Q: What does r²SCAN+rVV10 give for a SrMoO3/t-PbZr0.5Ti0.5O3 (P4mm)/SrMoO3 (001) junction with SrO-terminated electrodes at zero bias (short circuit) (17 cation planes thick, ending in (Zr,Ti)O2, ordered alloy, cubic perovskite SrMoO3 strained to fit the film, abrupt single-domain model) (remark: not checked against measurements)?
A: The out-of-plane strain ε33 at the film's midplane (reference: bulk at the same in-plane lattice) is -1.3 % and the mean out-of-plane polar shift between the cation and anion sublattices in the bulk is 0.42 Å.

Q: What does ωB97X-D3(BJ) give for gaseous SnOF⁺ (singlet, cation of: fluorooxotin) (remark: a ground state's spin is unsure)?
A: The ω_1 (harmonic, 4 modes in ascending order) is 143 cm⁻¹, the ω_2 (harmonic, 4 modes in ascending order) is 147 cm⁻¹, the ω_3 (harmonic, 4 modes in ascending order) is 720 cm⁻¹ and the ω_4 (harmonic, 4 modes in ascending order) is 901 cm⁻¹.

Task: estimate the r²SCAN+rVV10 result for GaN(0001) with 75% of the surface Ga atoms terminated by OH and 25% by H2O, after adsorption of 3.8 HF/nm² (surface unit cell of 1.05 nm²) (remark: a rebuilt layer, which a real surface needn't reach; from a provisional projection; the polar slab has an unscreened field; the starting surface has a lower form).
Answer: mean ICOHP per F-Ga bond, added F with 1 Ga neighbors -6.16 eV and mean F-Ga bond order (ICOBI) for added F bonded to 1 Ga 0.55

Task: estimate the PBEsol result for the perovskite phase of CdHfO3 (space group R3c, zero stress) (remark: not checked against measurements).
Answer: lowest optical phonon frequency at q = 0 (20-atom cell, no non-analytic correction) 58 cm⁻¹ and highest Γ-point optical phonon frequency (20-atom cell, without LO-TO splitting) 768 cm⁻¹

Task: estimate the RPBE//rev-vdW-DF2 result for the reaction AlH(CH2CHCH2)* → Al(CH2CHCH2)* + H* on Al/Ni-terminated NiAl(110).
Answer: energy barrier for the surface reaction from the adsorbed initial state 0.09 eV

Q: What does r²SCAN molecular dynamics give for one impact of a neutral 50 eV Ar atom on rearranged form of amorphous Si3N4 with NH2 and NH (incident along the normal, on a line that passes 1.12 Å from N 4.2 Å below the top and 0.41 Å from Si 5.2 Å below the top, slab at 0 K, at the moment of the greatest force on the projectile) (remark: one trajectory, not a mean; a learned potential made the glass)?
A: The total force on the impinging particle is 47.9 eV/Å, the nearest-neighbour projectile–Si separation dNN is 1.48 Å, the projectile position along the inward surface normal, with the highest host atom as zero is 4.05 Å and the kinetic energy carried by the projectile is 15.92 eV.

Task: estimate the r2SCAN result for a V(O) center in o-hafnium(IV) oxide (space group Pca2_1) (O site type: 4 × Hf at mean 2.18 Å, spin polarization 1 μB at q = -1 and 0 μB at q = -2) (remark: such values missed their lab check).
Answer: emission linewidth at 0 K for hole capture by the -2 charge state 0.44 eV

Q: What does RPBE//rev-vdW-DF2 give for CH2C* dissociation into CH2* and C* on the Si-terminated IrSi(011) surface (lattice parameters b < a < c) (remark: not checked against measurements)?
A: The ΔEr (each adsorbed species calculated separately) is 1.22 eV.

Task: estimate the r²SCAN+rVV10 result for SiH4 adsorbed on bare TiN(100) (coverage 0.86 per nm², intact).
Answer: net QTAIM charge of the adsorbate 0.10 e and adsorbate-induced work-function shift, Δφ 0.37 eV

Q: What does rev-vdW-DF2 give for the Mo(CH2CHCH2)4/Mo(110) adsorption system (remark: this method missed its lab check on binding energies)?
A: The ΔG_ads (harmonic approximation, 200 °C, 10 Pa) is -1.49 eV, the ΔG_ads (harmonic approximation, 300 °C, 10 Pa) is -1.23 eV and the ΔG_ads (harmonic approximation, 400 °C, 10 Pa) is -0.97 eV.

Q: What does PBEsol at r²SCAN's lattice give for the (B(Si) + Mg(Si)) complex in alpha-quartz silicon(IV) oxide (space group P3_221) (charge 0, C1 symmetry, local vibrational mode: the 2nd highest of 4) (remark: its lab check passed, but had no case like this)?
A: The harmonic vibrational frequency is 1320 cm⁻¹.

Task: estimate the r2SCAN result for an O atom (bonded to 2 In and 1 Ga at 1.82 to 2.18 Å) in amorphous oxide with a metal composition of In:Ga:Zn = 3:1:2 (pristine structure from quench run 5) (remark: such values missed their lab check; a learned potential made the glass).
Answer: nuclear quadrupole coupling constant C_Q of ¹⁷O 5.19 MHz and electric-field-gradient (EFG) asymmetry η 0.56

Task: estimate the harmonic transition-state theory on optB88-vdW//rev-vdW-DF2 result for the elementary step TaF5(ads) + Si(ads) → TaF4(ads) + SiF(ads) on the Si-terminated (10-12) surface of TaSi2 (remark: the same calculation in rev-vdW-DF2 missed its lab check on barriers).
Answer: base-10 logarithm of the per-site forward rate constant in s⁻¹ at 200 °C and unit coverages 4.9, base-10 logarithm of the per-site forward rate constant in s⁻¹ at 300 °C and unit coverages 6.2, base-10 logarithm of the per-site forward rate constant in s⁻¹ at 400 °C and unit coverages 7.2 and base-10 logarithm of the per-site reverse rate constant in s⁻¹ at 300 °C and unit coverages 3.0

Q: What does r²SCAN-D4//ωB97X-D3(BJ) give for gaseous Sn(NMe2)2 (name: bis(dimethylamido)tin) (remark: not checked against measurements)?
A: The vertical ionization energy is 7.04 eV, the AIE is 6.89 eV, the electron affinity (vertical) is 0.16 eV, the adiabatic EA is 0.55 eV and the vertical detachment energy of the anion is 0.80 eV.

Q: What does ωB97M-V without VV10//ωB97X-D3(BJ) give for gaseous Rh(allyl) (name: (allyl)rhodium)?
A: The μ_tot is 1.53 D.

Task: estimate the HSE06 on r²SCAN geometries result for an O atom (bonded to 2 In and 2 Zn; 3.16 Å from the defect) at an O vacancy (charge +2; the missing O was bonded to 2 In and 1 Zn; nearest metals In at 2.1 Å, Zn at 2.2 Å, In at 2.3 Å, Zn at 2.9 Å and In at 2.9 Å) in amorphous In-Zn mixed oxide with a molar In-to-Zn ratio of 1:1 (remark: such values missed their lab check; a learned potential made the glass).
Answer: nuclear quadrupole coupling constant C_Q of ¹⁷O -3.17 MHz

Task: estimate the ωB97M-V//ωB97X-D3(BJ) result for the gas-phase dissociation GeF4(NH3)⁺ (in loosely held pieces) → GeF4 + NH3⁺ (remark: not checked against measurements).
Answer: ΔE_diss(0 K) 0.41 eV

Q: What does scalar-relativistic CCSD(T) give for a free pair of neutral cobalt and germanium atoms (lowest-energy state found, zero impact parameter, as a function of c.m. collision energy) (remark: not checked against measurements)?
A: The r_min at 3 eV is 1.597 Å, the r_min at 10 eV is 1.435 Å and the r_min at 30 eV is 1.230 Å.

Task: estimate the HSE06 on r²SCAN geometries result for crystalline silicon (Fd-3m) with 7.7×10²⁰ cm⁻³ of germanium impurities occupying 1.56% of the lattice sites (periodic dopants in the neutral charge state, lattice vectors of the r2SCAN-relaxed undoped host, spin-orbit effects omitted) (remark: not checked against measurements).
Answer: host-band free-carrier density normalised to the dopant density 0.00, calculated band gap Eg of the undoped host 1.142 eV and calculated occupied–unoccupied gap of the doped cell on the sampled k-grid 1.135 eV

Task: estimate the rev-vdW-DF2 result for Al(N(CH3)2)2I(ads) on Al3Ta(110) (Al termination) (remark: this method missed its lab check).
Answer: energy of adsorption (negative = exothermic) -3.22 eV and energy of formation from Al(s), CH4(g), NH3(g), HI(g) and H2(g) -0.92 eV

Task: estimate the r2SCAN result for an In atom (neighbours O at 2.07, 2.13, 2.17, 2.19 and 2.22 Å; nearest metal Zn at 3.06 Å; 4.19 Å from the defect) at an O vacancy (charge +1; the missing O was bonded to 1 In and 3 Zn; nearest metals Zn at 2.0 Å, In at 2.1 Å, Zn at 2.2 Å, Zn at 2.5 Å and Zn at 3.4 Å) in amorphous InGaZnO4 (remark: a learned potential made the glass; it may ionize in a larger cell; this form is never the stable one in HSE06).
Answer: local s spin magnetization inside the PAW sphere 0.004 electrons, p-projected spin density integrated over the atomic PAW sphere 0.000 electrons and d-projected spin population within the atomic PAW sphere 0.000 electrons

Task: estimate the HSE06-D3(BJ)//r²SCAN+rVV10 result for the etch step (*Ge)SiCl3 + Cl(g) → *Ge• + SiCl4(g) (Cl• breaking the last Si-Ge back bond, from the Si side; once the site has reacted with 2 Cl2; Ge in place of three of the site's Si neighbours) on Si(100)-(2×1), with one Cl on each dimer atom (1.18 nm² cell) (remark: this method missed its lab check on barriers; a lower path may exist; includes the strain of a crowded layer; other bonds change too; semilocal DFT tends to lower or remove radicals' barriers).
Answer: reverse barrier from the adsorbed products 4.87 eV

Q: What does scalar-relativistic r²SCAN give for an isolated pair of neutral Zn and Pb atoms (lowest electronic state found)?
A: The energy separation of the two lowest-lying electronic configurations found at an internuclear distance of 0.35 Å is 0.80 eV, the energy separation of the two lowest-lying electronic configurations found at an internuclear distance of 0.4 Å is 0.20 eV, the energy separation of the two lowest-lying electronic configurations found at an internuclear distance of 1 Å is 0.30 eV, the energy separation of the two lowest-lying electronic configurations found at an internuclear distance of 1.1 Å is 0.23 eV, the energy separation of the two lowest-lying electronic configurations found at an internuclear distance of 1.2 Å is 0.31 eV and the energy separation of the two lowest-lying electronic configurations found at an internuclear distance of 1.3 Å is 0.75 eV.

Q: What does RPBE//rev-vdW-DF2 give for cyclo[C(C(CH3)2)CHCHC(CH3)CHCH] adsorbed on Ru(10-11) (remark: the same calculation in rev-vdW-DF2 missed its lab check)?
A: The formation energy relative to CH4(g) and H2(g) is 9.68 eV.

Task: estimate the RPBE result for interstitial H at the NiAl(110)/Ru(0001) coincidence interface (solute coverage 1 atom per 0.93 nm², 8:15 coincidence cell, 30° rotation, Ru strained -0.2% and -2.2%) (remark: the same calculation in r2SCAN missed its lab check; an idealized interface, with no sites tried inside the Ru; the conductor would break within itself first).
Answer: solute-induced change in the work of separation per solute atom in the Rice-Wang model, solute on the Ru side after fracture (negative = embrittling) -0.68 eV

Task: estimate the B3LYP-D4/C-PCM result for Si–Si scission by aqueous N(CH3)4⁺/OH⁻ in SiH(SiH3)2-SiH3 (Si cluster model) (3 extra explicit H2O, [preassociated etchant] = 1 M, associative mechanism) (remark: this method missed its lab check).
Answer: free energy difference at 25 °C between the two points that fix the ωB97M-V barrier (upper minus lower) 77.6 kJ/mol

Task: estimate the scalar-relativistic r²SCAN result for a free pair of neutral yttrium and xenon atoms (lowest potential curve found, separated-atom asymptote set to zero) (remark: not checked against measurements).
Answer: energy relative to the separated atoms at R = 1.4 Å 68.00 eV, energy relative to the separated atoms at R = 1.5 Å 48.82 eV, energy relative to the separated atoms at R = 1.6 Å 35.06 eV, energy relative to the separated atoms at R = 1.8 Å 18.00 eV, energy relative to the separated atoms at R = 2 Å 9.289 eV and energy relative to the separated atoms at R = 2.2 Å 4.770 eV

Q: What does scalar-relativistic Hartree-Fock give for a free pair of neutral argon and iodine atoms (lowest potential curve found, separated-atom asymptote set to zero) (remark: not checked against measurements)?
A: The energy relative to the separated atoms at R = 3.25 Å is 0.155 eV and the energy relative to the separated atoms at R = 3.5 Å is 0.070 eV.

Task: estimate the TASK on r²SCAN+rVV10 geometries result for a short-circuited RuAl(110)/Hf0.5Zr0.5O2(001)/RuAl(110) capacitor with a ferroelectric Pca2_1 film (idealized single-domain stack with sharp interfaces, ordered alloy film of 8 cation planes, its in-plane lattice imposed on RuAl (CsCl prototype), polarization taken as the change from cubic fluorite) (remark: not checked against measurements).
Answer: out-of-plane internal field E_int in the film (positive if parallel to the polarization) -0.7 MV/cm

Task: estimate the optB88-vdW//rev-vdW-DF2 result for SiH3SiH2 adsorbed on Si-terminated HfSi(210) (axes b < c < a) (remark: the same calculation in rev-vdW-DF2 missed its lab check).
Answer: formation energy relative to SiH4(g) and H2(g) -1.67 eV

Q: What does LAK on r²SCAN geometries give for crystalline germanium (Fd-3m) with 6.8×10²⁰ cm⁻³ of silicon impurities occupying 1.56% of the lattice sites (regularly spaced neutral dopants, constrained to the pristine r2SCAN cell, no SO coupling, CBM assigned to the L point) (remark: the same calculation in HSE06 missed its lab check)?
A: The calculated ΔEg on doping (host-like band edges) is 0.013 eV.

Task: estimate the r²SCAN+rVV10//rev-vdW-DF2 result for Ti(N(CH3)2)Cl adsorbed on Al-terminated Al3Ti(110) (remark: the same calculation in rev-vdW-DF2 missed its lab check; may include the slab's own magnetism; the program warned about an electronic state).
Answer: energy of formation from Ti(s), CH4(g), NH3(g), HCl(g) and H2(g) -1.34 eV